Relaxed structures from a DFT study of interstitial O near the interface of SiO2 on 4H-SiC(1-100)

They can include metastable forms and reference structures, such as a clean host or a free molecule. Learned potentials proposed many of the starting structures, and made any amorphous part.

A periodic cell (C80H4O70Si112, charge -2), relaxed in r2SCAN:
266
Lattice="12.3112 0 0 0 10.0772 0 -0.1149 0.7693 25.09" pbc="T T T"
C 4.522 7.16 0.138
Si 7.635 5.146 0.221
Si 4.517 5.302 0.179
C 7.83 7.011 0.214
H 3.047 10.022 0.195
Si 1.476 5.299 0.318
C 1.468 7.184 0.254
Si 10.738 5.141 0.388
C 10.764 7.03 0.389
Si 6.171 7.884 0.702
Si 6.094 2.669 1.1
Si 3.019 2.781 1.135
C 6.071 4.568 1.054
Si 3.065 7.749 1.119
Si 12.288 2.647 1.181
C 9.16 4.534 1.176
C 12.298 4.532 1.19
C 3.019 4.665 1.194
Si 9.217 7.764 1.187
Si 12.284 7.759 1.201
C 3.028 9.624 1.221
C 12.216 9.638 1.214
C 6.131 9.722 1.193
C 9.167 9.666 1.169
Si 9.189 2.701 1.261
Si 1.492 0.189 2.046
Si 4.588 0.208 2.025
C 4.54 2.108 2.011
Si 7.626 0.2 2.074
Si 10.698 0.186 2.098
C 1.518 2.082 2.051
C 7.636 2.095 2.081
C 10.745 2.078 2.107
C 6.148 7.124 2.843
Si 9.176 5.222 2.932
Si 3.045 5.256 2.945
Si 6.108 5.255 2.857
C 3.045 7.138 2.934
Si 12.283 5.204 2.958
C 9.213 7.118 2.954
C 12.285 7.104 2.968
Si 4.629 7.748 3.747
Si 1.51 2.706 3.822
Si 4.569 2.718 3.786
Si 7.645 2.715 3.823
C 4.584 4.604 3.809
C 7.64 4.6 3.814
C 10.728 4.594 3.837
Si 1.519 7.747 3.829
Si 7.632 7.735 3.777
Si 10.74 7.735 3.841
C 1.491 9.636 3.839
C 4.583 9.643 3.822
Si 10.738 2.705 3.851
C 1.508 4.596 3.856
C 7.662 9.629 3.85
C 10.726 9.623 3.866
Si 3.046 0.183 4.698
Si 6.117 0.188 4.697
Si 9.188 0.182 4.73
Si 12.272 0.186 4.723
C 3.042 2.082 4.71
C 6.107 2.085 4.697
C 9.194 2.083 4.733
C 12.279 2.083 4.731
Si 1.504 5.23 5.618
Si 4.587 5.236 5.572
Si 7.653 5.237 5.579
Si 10.734 5.23 5.603
C 1.507 7.123 5.626
C 4.593 7.13 5.579
C 7.669 7.126 5.595
C 10.743 7.12 5.626
Si 3.04 2.709 6.468
Si 6.119 2.709 6.452
Si 9.201 2.71 6.492
Si 12.273 2.71 6.49
C 3.051 4.599 6.504
C 6.116 4.597 6.472
C 9.199 4.6 6.494
C 12.265 4.6 6.513
Si 3.061 7.745 6.479
Si 6.131 7.748 6.463
Si 9.199 7.747 6.489
Si 12.277 7.746 6.505
C 3.039 9.634 6.493
C 6.127 9.637 6.489
C 9.207 9.636 6.515
C 12.274 9.634 6.51
C 4.584 2.082 7.336
C 1.493 2.083 7.371
C 7.657 2.084 7.364
C 10.744 2.092 7.41
Si 1.502 10.265 7.376
Si 4.585 10.263 7.352
Si 7.664 10.267 7.37
Si 10.743 10.27 7.397
Si 6.119 5.23 8.23
Si 3.052 5.227 8.28
Si 9.204 5.233 8.263
Si 12.259 5.23 8.285
C 3.059 7.122 8.282
C 6.142 7.122 8.251
C 9.208 7.126 8.28
C 12.27 7.123 8.303
Si 1.484 2.702 9.13
Si 4.59 2.708 9.08
Si 7.659 2.712 9.122
C 7.651 4.6 9.107
Si 4.62 7.736 9.142
C 4.593 9.62 9.132
Si 10.747 2.718 9.189
C 1.487 4.592 9.161
C 4.606 4.598 9.176
C 10.724 4.61 9.223
Si 1.512 7.747 9.157
Si 7.671 7.752 9.153
Si 10.727 7.753 9.188
C 1.497 9.634 9.167
C 7.676 9.638 9.155
C 10.752 9.642 9.188
C 3.05 2.051 9.922
C 6.106 2.074 9.969
C 9.191 2.083 10.031
Si 3.057 10.231 10.011
Si 6.125 10.267 9.998
C -0.018 2.103 10.119
Si -0.027 10.275 10.089
Si 9.212 10.277 10.051
Si 7.646 5.239 10.848
Si 1.483 5.24 10.92
C 1.516 7.131 10.944
C 4.664 7.118 10.937
C 7.679 7.138 10.948
Si 4.647 5.225 10.981
Si 10.716 5.263 11.022
C 10.711 7.156 11.007
Si 3.035 2.705 11.613
Si 6.066 2.68 11.715
Si 9.206 2.691 11.797
C 3.033 4.591 11.751
C 9.12 4.567 11.783
Si 3.11 7.701 11.779
Si -0.031 7.768 11.819
Si 6.172 7.805 11.838
C 3.071 9.572 11.806
C 6.136 9.679 11.772
C 9.219 9.698 11.849
Si -0.018 2.76 11.929
C 6.206 4.554 11.867
C -0.046 4.655 11.936
Si 9.174 7.821 11.883
C -0.021 9.632 11.895
C 4.514 2.094 12.596
C 7.601 2.12 12.638
C 1.61 2.059 12.652
C 10.732 2.094 12.724
Si 1.566 10.233 12.694
Si 4.59 10.28 12.658
Si 7.646 10.332 12.679
Si 10.76 10.298 12.798
O 8.699 4.945 13.158
O 3.287 6.925 13.233
O 12.241 7.11 13.326
Si 7.154 4.45 13.526
Si 2.992 5.336 13.453
O 6.38 7.5 13.473
O 8.972 7.568 13.52
Si 0.084 5.51 13.619
H 10.663 2.485 13.749
O 7.308 2.837 13.895
O 2.121 2.531 13.956
Si 3.766 2.777 14.127
H 4.625 9.828 14.065
O 1.566 5.252 14.202
O 7.608 9.726 14.198
O 1.718 9.767 14.24
O 4.007 4.404 14.33
Si 7.653 8.095 14.346
O 10.826 9.845 14.377
O 11.386 5.086 14.805
O 6.66 5.123 14.874
O 4.208 2.073 15.486
O 2.804 7.765 15.684
Si 1.77 9.02 15.67
O 7.65 7.818 15.94
Si 11.193 9.413 15.901
O 0.248 8.534 15.964
O 11.018 3.089 16.449
Si 11.331 4.678 16.37
Si 6.107 5.167 16.389
O 5.063 6.406 16.43
O 9.973 8.635 16.582
O 11.492 0.61 16.832
Si 3.98 7.534 16.792
O 2.292 10.087 16.788
Si 4.2 2.833 16.918
O 5.484 3.787 16.959
O 4.641 9.026 17.043
O 2.948 3.844 17.074
O 0.445 4.921 17.142
O 10.112 5.453 17.071
Si 8.523 8.355 17.243
O 7.409 5.287 17.29
Si 11.687 2.038 17.488
O 0.932 2.416 17.71
Si 3.625 10.133 17.733
Si 1.535 3.919 17.842
O 4.192 1.567 17.932
O 7.843 9.671 17.94
Si 8.8 5.538 18.023
O 3.186 7.124 18.144
O 8.689 7.149 18.349
O 11.025 2.187 18.941
O 8.915 4.366 19.144
O 3.295 9.56 19.208
O 1.84 4.322 19.368
Si 3.447 7.96 19.524
Si 8.077 10.216 19.498
O 9.652 9.798 19.621
O 7.933 1.802 19.769
O 5.005 7.626 19.828
Si 8.562 3.273 20.335
O 11.855 8.234 20.269
O 7.064 9.317 20.418
O 2.243 7.564 20.503
Si 11.283 2.201 20.55
Si 10.77 9.382 20.724
Si 1.234 4.37 20.876
O 11.575 0.686 21.035
O 0.194 3.139 21.005
O 0.442 5.785 21.01
Si 6.069 8.109 20.983
O 9.907 2.824 21.122
Si 0.727 7.386 21.054
O 7.758 4.233 21.395
O 6.897 6.768 21.399
O 2.444 4.155 21.947
O 9.826 8.899 21.921
O 5.055 8.602 22.094
Si 7.818 5.678 22.193
O 9.306 6.382 22.272
O 0.666 7.93 22.549
Si 9.513 7.818 23.057
O 2.909 9.068 23.189
Si 2.743 4.501 23.512
Si 4.536 9.174 23.554
O 4.618 0.806 23.659
O 7.393 5.433 23.739
Si 1.417 8.823 23.67
O 0.707 10.309 23.692
O 7.662 1.078 23.777
O 4.099 5.382 23.768
O 10.468 0.875 23.892
O 1.453 5.428 23.904
O 8.175 8.113 23.914
O 10.782 8.067 24.049
H 10.653 5.482 24.07
O 6.145 9.311 24.152
Si 6.085 1.019 24.443
Si 11.946 1.037 24.583
Si 9.035 1.258 24.582
O 2.804 3.256 24.585
O 5.986 2.714 24.742
O 12.193 2.656 24.791
O 9.151 2.873 24.845

A periodic cell (C80H4O70Si112), relaxed in r2SCAN:
266
Lattice="12.3112 0 0 0 10.0772 0 -0.1149 0.7693 25.09" pbc="T T T"
O 9.142 9.577 0.006
C 4.624 7.212 0.142
H 3.048 10.032 0.143
Si 7.641 5.166 0.194
Si 4.544 5.294 0.163
C 7.778 7.069 0.213
C 1.499 7.205 0.229
Si 1.491 5.313 0.308
Si 10.759 5.151 0.354
C 10.744 7.041 0.386
Si 6.192 7.791 1.036
Si 6.106 2.707 1.133
Si 3.043 2.798 1.117
C 9.168 4.54 1.147
C 6.087 4.587 1.052
Si 3.071 7.776 1.118
C 6.232 9.685 1.068
C 12.212 9.671 1.117
Si 0.008 2.676 1.163
Si 9.199 2.693 1.208
C 0.004 4.555 1.176
C 3.048 4.693 1.177
Si 12.282 7.783 1.164
C 3.06 9.646 1.172
Si 9.223 7.67 1.3
C 9.209 9.527 1.432
Si 1.502 0.211 2.003
Si 4.627 0.218 1.973
C 1.546 2.102 2.031
C 4.566 2.113 1.997
Si 7.652 0.187 2.13
Si 10.767 0.187 2.132
C 7.649 2.082 2.052
C 10.758 2.08 2.055
C 6.163 7.13 2.846
Si 6.122 5.225 2.872
Si 9.192 5.176 2.949
Si 12.294 5.212 2.947
Si 3.058 5.26 2.942
C 3.065 7.148 2.909
C 12.293 7.117 2.934
C 9.216 7.041 3.024
Si 1.527 2.712 3.816
Si 4.583 2.714 3.794
Si 7.66 2.698 3.825
Si 10.756 2.696 3.831
C 1.523 4.604 3.839
C 4.596 4.607 3.802
C 7.644 4.579 3.811
C 10.75 4.577 3.826
Si 7.669 7.725 3.832
Si 1.523 7.755 3.814
Si 4.616 7.76 3.773
C 1.505 9.642 3.794
C 4.615 9.648 3.773
Si 10.761 7.723 3.855
C 7.665 9.617 3.879
C 10.758 9.616 3.881
Si -0.011 0.182 4.732
Si 3.06 0.189 4.674
Si 6.125 0.184 4.719
Si 9.213 0.179 4.743
C -0.016 2.078 4.709
C 3.057 2.085 4.696
C 6.12 2.076 4.69
C 9.211 2.076 4.715
Si 1.514 5.23 5.615
Si 4.596 5.23 5.581
Si 7.663 5.22 5.593
Si 10.748 5.219 5.604
C 1.519 7.125 5.602
C 4.606 7.128 5.566
C 7.668 7.112 5.606
C 10.76 7.11 5.625
Si -0.026 2.706 6.485
Si 3.051 2.706 6.471
Si 6.13 2.703 6.46
Si 9.216 2.702 6.492
C 3.06 4.598 6.494
C 6.123 4.59 6.47
C 9.211 4.591 6.486
C 12.28 4.595 6.502
Si -0.019 7.741 6.51
Si 3.066 7.744 6.477
Si 6.135 7.744 6.481
Si 9.214 7.738 6.498
C -0.016 9.629 6.506
C 3.055 9.633 6.464
C 6.13 9.631 6.49
C 9.219 9.628 6.511
C 4.594 2.077 7.33
C 1.505 2.08 7.36
C 7.669 2.078 7.356
C 10.757 2.086 7.398
Si 1.518 10.262 7.376
Si 4.591 10.259 7.357
Si 7.675 10.261 7.377
Si 10.759 10.264 7.4
Si 6.125 5.222 8.239
Si 3.059 5.223 8.283
Si 9.213 5.225 8.268
Si 12.269 5.224 8.287
C -0.03 7.117 8.295
C 3.066 7.118 8.268
C 6.146 7.115 8.251
C 9.216 7.118 8.275
Si 1.493 2.697 9.132
Si 4.597 2.703 9.085
Si 7.668 2.705 9.127
C 7.659 4.593 9.103
Si 4.624 7.731 9.147
C 4.597 9.615 9.126
Si 10.756 2.712 9.19
C 1.496 4.587 9.155
C 4.611 4.592 9.172
C 10.733 4.603 9.216
Si 1.52 7.742 9.158
Si 7.679 7.746 9.157
Si 10.736 7.746 9.19
C 1.51 9.629 9.159
C 7.683 9.631 9.15
C 10.762 9.636 9.181
C 3.057 2.046 9.92
C 6.113 2.068 9.965
C 9.2 2.078 10.027
Si 3.065 10.226 10.017
Si 6.131 10.261 10
C -0.01 2.097 10.113
Si -0.018 10.27 10.089
Si 9.221 10.271 10.053
Si 1.488 5.234 10.924
Si 7.65 5.232 10.851
C 1.524 7.125 10.938
C 4.666 7.111 10.934
C 7.684 7.131 10.942
Si 4.65 5.218 10.987
Si 10.722 5.256 11.025
C 10.716 7.149 11
Si 3.04 2.697 11.619
Si 6.07 2.673 11.72
Si 9.212 2.684 11.801
C 3.037 4.585 11.753
C 9.124 4.56 11.782
Si 3.114 7.695 11.784
Si -0.025 7.763 11.816
Si 6.175 7.798 11.835
C 3.077 9.566 11.802
C 6.14 9.672 11.768
C 9.224 9.691 11.844
Si -0.012 2.753 11.932
C 6.209 4.547 11.864
C -0.041 4.649 11.934
Si 9.179 7.814 11.882
C -0.016 9.625 11.887
C 4.518 2.087 12.6
C 7.606 2.112 12.638
C 1.614 2.047 12.654
C 10.738 2.086 12.722
Si 1.57 10.22 12.695
Si 4.594 10.273 12.661
Si 7.651 10.324 12.681
Si 10.764 10.29 12.798
O 8.699 4.94 13.156
O 3.285 6.922 13.239
O 12.246 7.106 13.319
Si 7.155 4.445 13.531
Si 2.991 5.331 13.461
O 6.382 7.487 13.464
O 8.975 7.557 13.515
Si 0.083 5.507 13.62
H 10.669 2.477 13.747
O 7.31 2.831 13.892
O 2.122 2.519 13.956
Si 3.766 2.769 14.135
H 4.63 9.815 14.066
O 1.563 5.243 14.204
O 1.718 9.717 14.228
O 7.609 9.712 14.196
O 4.005 4.397 14.336
Si 7.653 8.082 14.341
O 10.82 9.828 14.373
O 11.376 5.094 14.802
O 6.646 5.117 14.874
O 4.192 2.067 15.5
O 2.784 7.737 15.74
Si 1.752 8.995 15.67
O 7.64 7.796 15.933
Si 11.177 9.405 15.901
O 0.227 8.517 15.968
O 11.016 3.087 16.434
Si 11.324 4.677 16.364
Si 6.098 5.154 16.392
O 5.063 6.402 16.461
O 9.943 8.66 16.601
O 11.494 0.606 16.823
Si 3.974 7.519 16.835
O 2.271 10.093 16.759
Si 4.186 2.829 16.93
O 5.475 3.776 16.967
O 2.943 3.85 17.102
O 0.437 4.924 17.136
O 10.109 5.441 17.089
O 4.613 9.017 17.106
Si 8.494 8.34 17.241
O 7.405 5.262 17.289
Si 11.68 2.035 17.47
O 0.921 2.416 17.721
Si 3.576 10.141 17.733
Si 1.518 3.921 17.841
O 4.162 1.563 17.948
O 7.758 9.631 17.95
Si 8.79 5.526 18.023
O 3.226 7.093 18.215
O 8.669 7.136 18.351
O 11.002 2.184 18.924
O 8.892 4.355 19.162
O 3.17 9.581 19.202
O 1.785 4.334 19.38
Si 7.993 10.196 19.488
Si 3.309 7.998 19.56
O 9.564 9.774 19.617
O 7.868 1.781 19.772
O 4.793 7.746 20.141
Si 8.547 3.237 20.318
O 11.647 8.118 20.365
Si 11.271 2.148 20.524
O 2.055 7.593 20.469
O 6.988 9.302 20.453
Si 10.655 9.365 20.735
Si 1.189 4.332 20.882
O 0.179 3.075 21.025
O 11.565 10.691 20.961
O 9.878 2.738 21.113
O 0.37 5.725 21.089
Si 0.585 7.333 21.085
Si 6.09 8.052 21.053
O 6.921 6.664 21.233
O 7.802 4.184 21.448
O 2.43 4.14 21.943
O 9.664 9.041 21.973
Si 7.81 5.661 22.163
O 9.238 6.473 22.336
O 5.476 8.337 22.513
O 0.608 7.916 22.58
Si 9.347 7.933 23.082
O 2.939 8.992 23.11
O 7.578 1.257 23.416
O 10.612 1.242 23.515
Si 2.749 4.518 23.485
Si 1.407 8.82 23.636
Si 4.482 8.954 23.601
O 4.101 5.43 23.744
O 7.338 5.467 23.718
O 0.774 10.338 23.652
O 4.99 10.519 23.692
O 1.467 5.439 23.9
O 7.944 8.216 23.894
Si 9.083 1.489 24.046
H 10.691 5.511 24.03
O 10.616 8.172 24.07
Si 6.227 1.199 24.417
Si 11.976 1.133 24.459
O 2.871 3.272 24.562
O 5.952 2.78 24.73
O 9.082 2.947 24.743
O -0.035 2.725 24.762

A periodic cell (C80H4O70Si112, charge +1, net moment 1 μB), relaxed in r2SCAN:
266
Lattice="12.3112 0 0 0 10.0772 0 -0.1149 0.7693 25.09" pbc="T T T"
Si 4.524 5.298 0.173
C 1.457 7.205 0.22
C 4.637 7.22 0.178
H 3.022 10.066 0.183
Si 1.463 5.315 0.3
C 10.648 7.048 0.328
Si 10.713 5.148 0.356
O 7.629 7.532 0.58
C 6.085 4.59 1.002
Si 3.007 2.82 1.124
C 9.118 4.544 1.112
Si 3.024 7.796 1.136
Si 6.07 2.699 1.154
Si 9.177 2.701 1.245
Si 12.28 2.679 1.156
C 12.28 4.57 1.167
C 3.022 4.714 1.182
Si 12.245 7.784 1.178
Si 6.015 7.888 1.244
C 3.022 9.662 1.205
C 6.122 9.718 1.22
C 9.186 9.728 1.223
C 12.211 9.662 1.196
Si 9.245 7.896 1.262
C 1.509 2.118 2.029
C 4.522 2.144 2.021
Si 1.477 0.223 2.051
Si 7.641 0.242 2.136
Si 10.729 0.237 2.128
Si 4.543 0.259 2.063
C 7.615 2.119 2.084
C 10.737 2.118 2.087
Si 6.101 5.242 2.867
Si 9.15 5.238 2.901
Si 12.263 5.229 2.95
C 6.099 7.15 2.927
C 9.184 7.148 2.94
C 12.259 7.131 2.936
C 3.027 7.171 2.923
Si 3.025 5.281 2.95
Si 1.493 2.737 3.823
Si 4.548 2.746 3.817
Si 7.633 2.74 3.847
C 1.492 4.626 3.84
C 4.572 4.633 3.797
C 7.626 4.631 3.8
C 10.701 4.627 3.808
Si 1.486 7.778 3.832
Si 4.552 7.785 3.838
Si 7.643 7.773 3.85
C 1.477 9.666 3.829
C 4.564 9.674 3.83
Si 10.726 2.74 3.851
Si 10.736 7.764 3.855
C 7.648 9.656 3.872
C 10.72 9.652 3.87
Si 3.019 0.216 4.724
Si 6.098 0.219 4.735
Si 12.264 0.215 4.743
C 3.021 2.112 4.708
C 6.092 2.113 4.7
C 9.182 2.111 4.725
C 12.263 2.113 4.718
Si 9.189 0.214 4.759
Si 1.487 5.252 5.623
Si 4.571 5.253 5.592
Si 7.641 5.253 5.598
Si 10.716 5.251 5.602
C 1.49 7.147 5.61
C 4.569 7.149 5.6
C 7.653 7.144 5.605
C 10.726 7.142 5.615
Si 3.022 2.73 6.487
Si 6.105 2.729 6.476
Si 9.191 2.73 6.508
Si 12.258 2.732 6.499
C 3.035 4.62 6.495
C 6.103 4.617 6.468
C 9.186 4.619 6.485
C 12.249 4.621 6.498
Si 3.031 7.767 6.506
Si 6.113 7.77 6.494
Si 9.193 7.769 6.51
Si 12.263 7.767 6.516
C 3.024 9.655 6.495
C 6.111 9.657 6.496
C 9.196 9.656 6.518
C 12.263 9.655 6.51
C 4.569 2.1 7.336
C 1.477 2.102 7.369
C 7.646 2.102 7.363
C 10.732 2.11 7.405
Si 1.487 10.285 7.396
Si 4.568 10.282 7.375
Si 7.654 10.286 7.391
Si 10.735 10.289 7.416
Si 6.108 5.243 8.246
Si 3.04 5.242 8.291
Si 9.194 5.247 8.275
Si 12.247 5.245 8.291
C 3.043 7.136 8.282
C 6.13 7.135 8.254
C 9.198 7.14 8.277
C 12.259 7.138 8.295
Si 1.472 2.715 9.144
Si 4.578 2.721 9.096
Si 7.649 2.724 9.138
C 7.642 4.611 9.104
C 4.581 9.633 9.135
Si 10.737 2.73 9.202
C 1.477 4.605 9.153
C 4.594 4.61 9.172
C 10.714 4.621 9.215
Si 4.606 7.749 9.156
Si 1.498 7.76 9.171
Si 7.662 7.765 9.165
Si 10.719 7.766 9.197
C 1.486 9.646 9.17
C 7.666 9.65 9.157
C 10.743 9.655 9.19
C 3.037 2.062 9.924
C 6.095 2.084 9.969
C 9.182 2.093 10.032
Si 3.046 10.242 10.027
Si 6.115 10.277 10.013
C -0.03 2.112 10.12
Si -0.036 10.286 10.105
Si 9.203 10.288 10.065
Si 1.478 5.247 10.925
Si 7.639 5.246 10.856
C 1.509 7.138 10.944
C 4.654 7.124 10.936
C 7.672 7.144 10.942
Si 4.639 5.23 10.992
Si 10.711 5.269 11.028
C 10.705 7.162 10.999
Si 3.025 2.709 11.626
Si 6.057 2.683 11.727
Si 9.2 2.693 11.809
C 3.027 4.597 11.753
C 9.115 4.569 11.782
Si 3.103 7.708 11.788
Si -0.04 7.775 11.824
Si 6.164 7.808 11.84
C 3.064 9.578 11.807
C 6.129 9.682 11.777
Si -0.025 2.764 11.942
C 6.199 4.557 11.865
C -0.048 4.658 11.924
Si 9.17 7.826 11.88
C -0.026 9.637 11.9
C 9.212 9.703 11.852
C 4.505 2.096 12.599
C 7.594 2.117 12.645
C 1.601 2.057 12.665
C 10.725 2.095 12.731
Si 1.563 10.228 12.713
Si 4.583 10.283 12.668
Si 7.639 10.327 12.697
Si 10.755 10.299 12.809
O 8.693 4.946 13.154
O 3.284 6.934 13.239
O 12.226 7.108 13.322
Si 7.151 4.451 13.529
Si 2.992 5.342 13.463
O 6.376 7.484 13.463
O 8.975 7.555 13.507
Si 0.084 5.508 13.607
H 10.654 2.488 13.755
O 7.297 2.839 13.895
O 2.113 2.536 13.963
Si 3.759 2.776 14.137
H 4.62 9.823 14.071
O 1.563 5.259 14.198
O 1.739 9.718 14.243
O 7.603 9.699 14.207
O 4.005 4.404 14.334
Si 7.654 8.066 14.339
O 10.827 9.825 14.378
O 11.384 5.041 14.767
O 6.657 5.125 14.871
O 4.196 2.053 15.487
O 2.81 7.71 15.748
Si 1.777 8.97 15.676
O 7.663 7.742 15.923
O 0.253 8.479 15.948
Si 11.202 9.364 15.892
Si 11.358 4.625 16.326
O 11.057 3.034 16.409
Si 6.123 5.13 16.391
O 5.096 6.381 16.465
O 9.98 8.591 16.579
O 11.519 0.548 16.838
Si 4.013 7.502 16.828
O 2.288 10.047 16.791
Si 4.215 2.809 16.919
O 5.511 3.743 16.95
O 10.139 5.4 17.021
O 2.988 3.851 17.086
O 0.464 4.886 17.106
O 4.649 9.003 17.085
Si 8.541 8.248 17.223
O 7.432 5.218 17.288
Si 11.741 1.992 17.44
O 0.984 2.378 17.659
Si 3.615 10.117 17.734
Si 1.554 3.891 17.804
O 4.184 1.546 17.939
Si 8.842 5.45 17.977
O 7.804 9.516 17.961
O 3.302 7.076 18.23
O 8.735 7.055 18.343
O 11.102 2.158 18.911
O 8.995 4.242 19.068
O 3.268 9.551 19.222
O 1.815 4.286 19.35
O 9.723 9.743 19.523
Si 8.124 10.087 19.465
Si 3.47 7.974 19.566
O 7.961 1.66 19.692
O 4.979 7.738 20.09
O 11.989 8.191 20.114
Si 8.622 3.112 20.2
Si 11.342 2.138 20.51
O 7.197 9.201 20.523
O 2.311 7.522 20.58
Si 10.888 9.317 20.554
Si 1.234 4.333 20.851
O 0.211 3.095 21.045
O 0.456 5.756 21.029
Si 0.768 7.347 21.005
O 11.651 10.687 20.977
O 9.928 2.687 21.074
Si 6.218 7.996 21.085
O 7.751 4.021 21.247
O 6.98 6.571 21.311
O 9.983 8.691 21.727
O 2.462 4.154 21.934
Si 7.855 5.418 22.056
O 9.342 6.15 22.241
O 0.625 7.955 22.496
O 5.514 8.324 22.516
Si 9.598 7.646 22.829
O 2.948 8.96 23.14
Si 2.741 4.537 23.476
O 8.13 8.079 23.506
O 7.414 5.016 23.581
Si 1.396 8.811 23.615
Si 4.496 8.923 23.599
O 4.081 5.471 23.747
O 0.76 10.325 23.687
O 4.976 10.486 23.744
O 7.635 0.847 23.92
O 10.471 0.839 23.898
O 1.448 5.444 23.892
H 10.665 5.49 24.041
O 10.664 8.05 23.998
C 7.601 7.439 24.539
Si 6.151 1.119 24.584
Si 11.967 1.052 24.562
Si 9.064 1.218 24.617
O 2.859 3.299 24.567
O 5.945 2.724 24.767
O 12.182 2.674 24.767
O 9.072 2.834 24.827
Si 7.509 5.682 25.066
